Simulation summary

crystal, space group, system, theory, remark, result
single gas-phase pair of neutral Rb and Mo atoms, -, "lowest-energy state found, with respect to the isolated atoms", scalar-relativistic Hartree-Fock, not checked against measurements; the basis may hold a barely bound electron too tightly, E_int at R = 0.35 Å 6447.5 eV
"Ru (0001), bare", -, "reaction [C4H7O]* + Ru(chd)(CO)3 → [C4H7O]Ru(chd)(CO)2* + CO (Ru(chd)(CO)3 = tricarbonyl(1,3-cyclohexadiene)ruthenium) at a full inhibitor layer of butanal (bound by butanal → C4H7O* + ½ H2; 3.8 per nm²), in-plane cell area 1.57 nm², pressure of the gas 10 Pa", transition-state theory on optB88-vdW//r2SCAN+rVV10, not checked against measurements; an unconfirmed saddle; with estimated vibrations, "log10 of the net rate per site in s⁻¹ at 150 °C, ignoring competing reactions -23.5; log10 of the net rate per site in s⁻¹ at 250 °C, ignoring competing reactions -19.8; log10 of the net rate per site in s⁻¹ at 350 °C, ignoring competing reactions -17.2"
gaseous ZrCl3(NHtBu)⁻, -, "doublet, anion of: (tert-butylamido)trichlorozirconium", ωB97X-D3(BJ), -, Hirshfeld charge on Zr 0.38 e; Hirshfeld charge on each Cl atom -0.36 e; Hirshfeld charge on the tert-butylamido ligand -0.29 e; spin population (Hirshfeld) of the zirconium atom 0.82; min. Hirshfeld spin on one Cl atom 0.04; most positive spin population of an individual chlorine atom from Hirshfeld analysis 0.05
"single Ir adatom at a B-type step on Ir(111) with 50% Ni in the edge row, at every other site", -, -, GGA-PBEsol, "the adatom is metastable, as it's lower once it enters or rearranges the surface; the added element's arrangement is assumed", nearest-neighbour distance to Ir at the foot of the step 2.50 angstrom; Bader charge at the foot of the step -0.10 e; Hirshfeld local magnetic moment magnitude at the bottom of the step 0.00 μ_B
fluorine-terminated (0001) surface of α-quartz SiO₂ (9.7 F atoms per nm²), -, "etch step (*O)SiF3 + FNO(g) → *ONO + SiF4(g) (FNO breaking the last Si-O back bond; once the site has reacted with 1 HF), 1.44 nm² slab model", HSE06-D3(BJ)//r2SCAN+rVV10, one edge is a state of the slab's back, "computed HOMO–LUMO gap of the thin slab before the step, including surface states 7.74 eV; highest occupied orbital energy of the initial slab on the absolute vacuum scale -10.19 eV; slab LUMO energy vs. vacuum before the reaction step -2.46 eV; computed gap between the highest occupied and lowest unoccupied levels of the thin slab, surface states included, after the step and loss of any gaseous product 5.02 eV; vacuum-referenced energy of the slab's highest occupied state after reaction and desorption of any volatile product -9.56 eV; E_LUMO of the reacted slab (E_vac = 0, any gas product removed) -4.54 eV"
AlHCp adsorbed on Al-terminated Al3Ta(110), -, -, rev-vdW-DF2, this method missed its lab check, "formation energy (reference species: Al(s), CH₄(g), H₂(g)) 4.78 eV"
gaseous AlMe2(NiPr2), -, name: (diisopropylamido)dimethylaluminium, PBE0-D3(BJ)//ωB97X-D3(BJ), not checked against measurements, adiabatic ionization energy 7.03 eV
iPr-amd adsorbed on Co(0001), -, "iPr-amd: N,N'-diisopropylacetamidinate", rev-vdW-DF2, -, "shortest N-Co distance (adsorbate N, surface Co) 1.95 angstrom; shortest H-Co distance (adsorbate H, surface Co) 1.82 angstrom; max. C-C bond length (adsorbate) 1.53 angstrom; longest C–N bond in the adsorbed species 1.50 angstrom"
monoclinic ZrO₂ (P21/c) alloyed with Ti at 6.25% of the metal sites, -, "on a (111) polar-phase template at +1% epitaxial strain, in its own energetically favored orientation, one Zr₃₀Ti₂O₆₄ quasirandom configuration", LDA, not checked against measurements, relative energy (polar Pca2_1 film = 0) 16.2 meV per formula unit
polar orthorhombic (Pca21) ZrO2 with La on 12.5% of the cation sites and Nb on 12.5% of the cation sites, -, "stress-free, one quasi-random Zr24La4Nb4O64 cell, uniform polarization reversal through the tetragonal structure", HSE06 on r2SCAN+rVV10 geometries, not checked against measurements; the polar phase is strongly distorted, polarization switching barrier 20.2 meV per formula unit
amorphous form of In₂O₃, -, "O atom (bonded to 5 In at 2.17 to 2.53 Å), quenched structure 4, no defects", r²SCAN, such values missed their lab check; a learned potential made the glass, C_Q(¹⁷O) 2.22 MHz; EFG tensor asymmetry 0.61
zinc-blende SiGe, -, "Se_Si defect, alloy with ordered site occupancies, energetically preferred defect structure taken separately for each charge", HSE06, not checked against measurements, "ΔE_f (q = +1, E_F = E_VBM) at a hydrostatic volume change ΔV/V_0 = -1.5% 74 meV; ΔE_f (q = +1, E_F = E_VBM) at a hydrostatic volume change ΔV/V_0 = +1.5% -74 meV; formation enthalpy change of the defect in charge state +1 with -2% equibiaxial strain in the (001) plane, Fermi energy at the valence-band edge 202 meV; formation enthalpy change of the defect in charge state +1 with +2% equibiaxial strain in the (001) plane, Fermi energy at the valence-band edge 24 meV; ΔE^f (q = +1, E_F = E_v, σ ∥ [110], ε = -1%) 96 meV; ΔE^f (q = +1, E_F = E_v, σ ∥ [110], ε = +1%) 4 meV"
amorphous Al2O3 with 7.2 OH per nm², -, "Ta atom (bonded to 5 F, and to 3 O of the surface) of intact adsorbed TaF5, coverage 0.90 per nm²", r2SCAN ΔSCF on r2SCAN+rVV10 geometries, "its lab check passed, but had no case like this; one small patch, and a learned potential made the glass; the surface is metastable, as it has a lower form; its calibration, in a metal, may not carry over; a bond of the surface opens; less sure for a transition metal in a compound", "Ta 4f7/2 binding energy (referenced to the vacuum level of the adsorbate-free surface, calibrated to one measured line) 32.69 eV"
aqueous equilibrium [NbO(OH)4(H2O)]⁻ ⇌ [NbO2(OH)3]²⁻ + H2O + H⁺, -, -, PBE0-D3(BJ)/SMD//B3LYP-D4 with no outer waters and a literature proton hydration energy, the same calculation in ωB97M-V/SMD missed its lab check; the method's mean absolute error on like measurements is 4.1 log units, pKa value at 25 °C 16.2
the gas-phase ligand exchange SiH2Cl2 + BH3 → SiH3Cl + BH2Cl, -, -, PW6B95-D3(BJ)//ωB97X-D3(BJ), not checked against measurements, enthalpy change of the reaction at 298 K -8.0 kJ/mol
reaction OsOF(g) + e⁻ → OsO(g) + F⁻(g), -, -, CCSD(T)//ωB97X-D3(BJ), not checked against measurements; some of this molecule's thresholds have a large triples correction; a ground state's spin is unsure; lacks the spin-orbit correction, thermodynamic threshold (T = 0 K) 2.21 eV
gas-phase dissociation ZnEt(OtBu) → Zn(OtBu) + C2H5, -, -, r2SCAN-D4//ωB97X-D3(BJ), not checked against measurements, bond dissociation energy at 0 K 2.72 eV
a free-standing (112) film of 8 cation layers cut from tetragonal (P42/nmc) HfO2, -, "indexed on a 3.6 × 3.6 × 5.2 Å cell, at -1.5% biaxial strain, bare", HSE06 on r2SCAN+rVV10 geometries, not checked against measurements; it may have no barrier to the lower form; only metastable; the k-mesh can miss a band edge, energy from the valence band maximum to the vacuum level (average of both surfaces) 6.90 eV; mean electron affinity of the two faces 1.85 eV; computed band gap E_g (counting any surface states) 5.05 eV
a-Si₃N₄ surface at coverages of 4.3 nm⁻² for NH₂ and 4.3 nm⁻² for NH, -, "surface Si atom (bonded to 3 N, and to I of the adsorbate; 1.5 Å below the adsorbate-free surface's top heavy atom) beside reacted HfI4 (split into HfI3 (on N) and I (on Si)), surface coverage 0.86 nm⁻²", PBEsol ΔSCF on r2SCAN+rVV10 geometries, "its lab check passed, but had no case like this; one small patch, and a learned potential made the glass; the surface is metastable, as it has a lower form; other products may be lower", "Si 2p3/2 binding energy (referenced to the vacuum level of the adsorbate-free surface, calibrated to one measured line) 105.63 eV; ΔBE(Si 2p3/2) vs. the substrate peak 0.52 eV"
HfO₂ film on the Ga-terminated GaAs(001) substrate, -, O atom (bonded to 3 Hf at 2.02 to 2.52 Å; 1.5 Å into the amorphous HfO2 from the interface) in a stack, HSE06 ΔSCF, atoms' shifts narrowly missed their lab check; one small model of the interface, O 1s BE shift (reference: mean peak position inside the amorphous HfO₂ film) -0.26 eV
one substitutional iodine atom on the molybdenum sublattice 4.6 Å below the hexagonal MoSi₂(10-11) surface terminated by silicon, -, -, RPBE on rescaled rev-vdW-DF2 geometries, "the same calculation in rev-vdW-DF2 missed its lab check on pure metals; metastable, as a structure with a displaced host atom lies lower", "incorporation energy of I in place of Mo (I supplied by gaseous HI minus ½ H₂, displaced atom going to crystalline Mo) 7.84 eV"
unimolecular decomposition of MoO₂H₂(g) to Mo(O)H₂(g) and O(g), -, -, B2GP-PLYP-D3(BJ)//ωB97X-D3(BJ), not checked against measurements, bond dissociation energy at 0 K 6.81 eV
dangling bond of As3≡Ga• type near the In₀.₅Ga₀.₅As(110)/Al₂O₃ interface, -, "0.8 Å into the In₀.₅Ga₀.₅As from interface 2, lower (110) face of In₀.₅Ga₀.₅As against Al₂O₃", HSE06, one site in one model, "net magnetic moment (spin only) in charge state -1 0.00 μ_B; Ga–As bond length, the shortest bond of the Ga atom, in charge state -1 2.641 angstrom; intrinsic atomic orbital (IAO) partial charge of Ga in charge state -1 -0.11 e"
low-density amorphous structure of InGaZnO₄ at 5.53 grams per cubic centimetre, -, "O atom (bonded to 2 In and 1 Ga at 1.84 to 2.10 Å), quenched structure 3, no defects", r²SCAN, such values missed their lab check; a learned potential made the glass, C_Q(¹⁷O) 6.00 MHz; EFG tensor asymmetry 0.22
unimolecular decomposition of IrBr₃(g) to IrBr₂(g) and Br(g), -, -, B2GP-PLYP-D3(BJ)//ωB97X-D3(BJ), not checked against measurements, bond dissociation energy at 0 K 2.18 eV
Li2Pd, P6/mmm, -, HSE06, not checked against measurements; the lattice has imaginary phonons at 295 K in one or more functionals, "G/A (ballistic) across (0001) 0.823 ×10¹⁵ S/m²; G/A (ballistic) across (10-10) 0.435 ×10¹⁵ S/m²; G/A (ballistic) across (11-20) 0.419 ×10¹⁵ S/m²; G/A (ballistic) across (10-11) 0.716 ×10¹⁵ S/m²; ⟨G/A⟩ in the ballistic limit, averaged over all plane normals 0.594 ×10¹⁵ S/m²"
gas-phase reaction BCl2(O2CH) → BHCl2 + CO2, -, -, transition-state theory on CCSD(T)//PBE0-D3(BJ), not checked against measurements, log10 of the HPL rate constant k∞ in s⁻¹ at 200 °C -6.8; log10 of the HPL rate constant k∞ in s⁻¹ at 300 °C -3.4; log10 of the HPL rate constant k∞ in s⁻¹ at 400 °C -1.0
"OH/H-terminated Si(100)-(2×1) (one of each per dimer, all OH on the same side of the dimer row)", -, "C atom (in C2H4O2; bonded to 2 O and C, and to Si of the surface) of reacted acetic acid (inserted into a surface Si-Si bond), surface coverage 0.85 nm⁻²", r2SCAN ΔSCF on r2SCAN+rVV10 geometries, not checked against measurements; other products may be lower, C 1s core-level shift (CLS) from the line of C with bonds to 2 O and to C in gas-phase AcOH -3.54 eV; initial-state contribution to the C 1s core-level shift relative to C bonded to 2 O and C in gas-phase AcOH -0.47 eV; ΔBE_final-state(C 1s) vs. C bonded to 2 O and C in AcOH(g) -3.07 eV
gas-phase dissociation AlH2(OSiMe3) → AlH(OSiMe3) + H, -, -, r2SCAN-D4//ωB97X-D3(BJ), not checked against measurements, bond dissociation energy at 0 K 3.39 eV
Y-doped wurtzite GaN with Y on 50% of cation sites, -, "zero stress, one Ga₂₄Y₂₄N₄₈ special quasirandom structure (SQS), single-domain", r2SCAN+rVV10, not checked against measurements, elastic constant C11 182 GPa; elastic constant C12 122 GPa; elastic constant C13 114 GPa; elastic constant C33 164 GPa; elastic constant C44 65 GPa
Mn at the coincidence interface of Mo(110) with Ti-terminated TiN(111), -, "one solute atom per 0.98 nm², matched at 14:13 surface cells, rotated by 0.8°, TiN strained by 0.2% and -2.7%", r²SCAN, "not checked against measurements; an idealized interface, with no sites tried inside the TiN", solute segregation energy to the free Mo fracture surface relative to a substitutional site in bulk Mo (negative if bound) -0.65 eV
amorphous indium gallium zinc oxide (In:Ga:Zn = 3:2:1 in atomic ratio) with interstitial hydrogen, -, "N = 174 atoms, sample 5, E_F − E_CBM = 0, with respect to ½H₂", HISS, "a learned potential made the glass; the activation energy is too high, to judge by measurements", "E_f + E_m (lowest formation energy, long-range migration barrier), q = +1 0.60 eV"